Calculated properties

* (0001) surface of β-Si3N4 covered by 6.0 NH2 and 6.0 NH per nm², reaction Cr(CO)6 → Cr(CO)5* + CO (neutral ligand's displacement), surface cell area 1.50 nm²: transition-state theory on rev-vdW-DF2//r2SCAN+rVV10 (remark: not checked against measurements) log10 of the rate constant of crossing the barrier in s⁻¹ (from the adsorbed state, 300 °C) -0.6, log10 of the rate constant of crossing the barrier in s⁻¹ (from the adsorbed state, 400 °C) 1.4
* hydroxylated bixbyite In2O3(111) (3.4 bridging OH nm⁻²), reaction O-SnMe(NMe2)2* + H2O → O-SnMe(NMe2)(OH)* + HNMe2 (co-reactant's ligand exchange; following O-H* + SnMe(NMe2)3 → O-SnMe(NMe2)2* + HNMe2; the grafted Sn is bonded to one O of the surface), surface cell area 1.78 nm²: transition-state theory on r2SCAN+rVV10 (remark: this method missed its lab check on barriers; the barrier may be largely the molecule's release from another site) log10 of the rate constant of crossing the barrier in s⁻¹ (from the adsorbed state, 400 °C) 8.9
* bare TiN film surface, (100) orientation, reaction BCl3 → BCl2* + Cl* (dissociative adsorption), surface cell area 1.16 nm²: transition-state theory on rev-vdW-DF2//r2SCAN+rVV10 (remark: r2SCAN+rVV10 missed its lab check on barriers) log10 of the rate constant of crossing the barrier in s⁻¹ (from the adsorbed state, 100 °C) 11.0, log10 of the rate constant of crossing the barrier in s⁻¹ (from the adsorbed state, 200 °C) 11.4, log10 of the rate constant of crossing the barrier in s⁻¹ (from the adsorbed state, 300 °C) 11.7, log10 of the rate constant of crossing the barrier in s⁻¹ (from the adsorbed state, 400 °C) 11.8
* otherwise uncovered GaP(110), reaction Cl* + H* → HCl(g) (recombinative desorption) at two bonded surface atoms (Ga-Cl and P-H), 1.25 nm² surface cell: transition-state theory on r2SCAN+rVV10 (remark: this method missed its lab check on barriers; the products lie above the transition state) log10 of the rate constant of crossing the barrier in s⁻¹ (400 °C) 2.5, log10 of the rate constant of crossing the barrier in s⁻¹ (550 °C) 4.4, log10 of the rate constant of crossing the barrier in s⁻¹ (700 °C) 5.8
* silicon (100)-(2×1) surface, dimer dangling bonds each saturated by one H, reaction Si-H* + Fe(iPr-amd)2 → Si-Fe(iPr-amd)* + HiPr-amd (ligand exchange on a hydrogen-ended surface; iPr-amd = N,N'-diisopropylacetamidinato), surface cell area 1.18 nm²: transition-state theory on HSE06-D3(BJ)//r2SCAN+rVV10 (remark: not checked against measurements; crowded by its periodic images; the products lie above the transition state) log10 of the rate constant of crossing the barrier in s⁻¹ (from the adsorbed state, 100 °C) 3.4, log10 of the rate constant of crossing the barrier in s⁻¹ (from the adsorbed state, 200 °C) 5.4, log10 of the rate constant of crossing the barrier in s⁻¹ (from the adsorbed state, 300 °C) 6.6, log10 of the rate constant of crossing the barrier in s⁻¹ (from the adsorbed state, 400 °C) 7.5
* α-cristobalite SiO2(101) with 4.9 single silanols per nm², reaction O-Co(C5H5)* + NH3 → O-Co(NH2)* + CpH (co-reactant's ligand exchange; following O-H* + CoCp2 → O-Co(C5H5)* + CpH; the grafted Co is bonded to one O and one OH of the surface), 1.63 nm² cell: transition-state theory on RPBE//r2SCAN+rVV10 (remark: r2SCAN+rVV10 missed its lab check on barriers; a spin crossing wasn't calculated; the reference surface isn't in its lowest form) log10 of the rate constant of crossing the barrier in s⁻¹ (from the adsorbed state, 100 °C) -12.0, log10 of the rate constant of crossing the barrier in s⁻¹ (from the adsorbed state, 200 °C) -7.1, log10 of the rate constant of crossing the barrier in s⁻¹ (from the adsorbed state, 300 °C) -3.9, log10 of the rate constant of crossing the barrier in s⁻¹ (from the adsorbed state, 400 °C) -1.6
* AlN(10-10), outermost Al atoms each bonded to one NH2, outermost N atoms each bonded to one H, reaction N-AlMe2* + NH2 → N-AlMe(NH2)* + Me (ligand's substitution by a radical; following N-H* + AlMe3 → N-AlMe2* + CH4; the grafted Al is bonded to one N and one NH2 of the surface), surface cell area 0.93 nm²: transition-state theory on ωB97M-V//r2SCAN+rVV10 (remark: not checked against measurements) log10 of the rate constant of crossing the barrier in s⁻¹ (from the adsorbed state, 300 °C) 2.5, log10 of the rate constant of crossing the barrier in s⁻¹ (from the adsorbed state, 400 °C) 4.0
* amorphous Si2N2O with NH2, OH and NH surface densities of 1.7, 3.4 and 3.4 nm⁻², respectively, etch step (*NH)2(*O)SiF + HF(g) + NH3(g) → (*NH)2SiF2 + *OH + NH3(g) (HF breaking the Si-O back bond, with NH3 as the proton's relay), before its 1.64 Å bond breaks, the reacting Si has bonded neighbors F at 1.59 Å, O at 1.64 Å and N at 1.69 and 1.71 Å, simulation cell area 1.18 nm²: transition-state theory on r2SCAN+rVV10 (remark: this method missed its lab check on barriers; a proton is already shared or passed in the adsorbed state; its edge-sharing tetrahedra may be unusually reactive; one patch of a glass that a learned potential made; one site of one small amorphous model; the surface is metastable, as it has a lower form) log10 of the rate constant of crossing the barrier in s⁻¹ (from the adsorbed state, 25 °C) -8.8, log10 of the rate constant of crossing the barrier in s⁻¹ (from the adsorbed state, 250 °C) 0.0, log10 of the rate constant of crossing the barrier in s⁻¹ (from the adsorbed state, 600 °C) 4.7
* germanium (100)-(2×1) surface, dimer dangling bonds each saturated by one H, reaction Ge-H* + ZrCl4 → Ge-ZrCl3* + HCl (ligand exchange on a hydrogen-ended surface), surface cell area 1.28 nm²: transition-state theory on r2SCAN+rVV10 (remark: not checked against measurements; the products lie above the transition state) log10 of the rate constant of crossing the barrier in s⁻¹ (from the adsorbed state, 300 °C) 1.0, log10 of the rate constant of crossing the barrier in s⁻¹ (from the adsorbed state, 400 °C) 2.8
* bare Pt(111) surface, reaction OMe* + H* → MeOH (ligand's removal by adsorbed hydrogen; following MeOH → OMe* + H*), surface cell area 1.07 nm²: transition-state theory on rev-vdW-DF2//r2SCAN+rVV10 (remark: not checked against measurements; its electronic state is in doubt) log10 of the rate constant of crossing the barrier in s⁻¹ (100 °C) 9.3, log10 of the rate constant of crossing the barrier in s⁻¹ (200 °C) 10.0, log10 of the rate constant of crossing the barrier in s⁻¹ (300 °C) 10.4, log10 of the rate constant of crossing the barrier in s⁻¹ (400 °C) 10.8
* β-ZrF4(100) with one extra ZrF4 unit, ligand transfer F* + Zn(C2H5)2 → C2H5* + ZnF(C2H5), which hands C2H5 to the added Zr atom (originally bonded to 6 F), surface unit cell of 1.54 nm²: transition-state theory on rev-vdW-DF2//r2SCAN+rVV10 (remark: r2SCAN+rVV10 missed its lab check on barriers; a lower path may exist; the products lie above the transition state) log10 of the rate constant of crossing the barrier in s⁻¹ (from the adsorbed state, 150 °C) 8.2, log10 of the rate constant of crossing the barrier in s⁻¹ (from the adsorbed state, 250 °C) 9.0, log10 of the rate constant of crossing the barrier in s⁻¹ (from the adsorbed state, 350 °C) 9.5
* F-terminated wurtzite ZnO(10-10) with 11.9 F/nm², ligand transfer F* + TiBr4 → Br* + TiFBr3, which hands Br to a top Zn atom (originally bonded to 4 F and 1 O), surface unit cell of 1.34 nm²: transition-state theory on r2SCAN+rVV10 (remark: this method missed its lab check on barriers; a higher saddle may lie on the way; a ligand has nearly transferred in the adsorbed state; a lower path may exist; the barrier may be largely the molecule's release from another site; the surface is metastable, as it has a lower form) log10 of the rate constant of crossing the barrier in s⁻¹ (from the adsorbed state, 150 °C) 1.9, log10 of the rate constant of crossing the barrier in s⁻¹ (from the adsorbed state, 250 °C) 4.2, log10 of the rate constant of crossing the barrier in s⁻¹ (from the adsorbed state, 350 °C) 5.7